* Al₂O₃ on the As-terminated In₀.₅Ga₀.₅As(001) surface, As atom (bonded to 2 Ga at 2.40 to 2.50 Å and 2 In at 2.64 to 2.72 Å; 3.2 Å from the defect's centre; 4.0 Å into the In0.5Ga0.5As from the interface) at O on As's site with added H (charge +2; 3.0 Å into the In0.5Ga0.5As from the interface) in a stack: HSE06 hybrid DFT (remark: one small model of the interface; the alloy is an ordered stand-in) intrinsic-atomic-orbital (IAO) charge of As (ground state) -0.21 e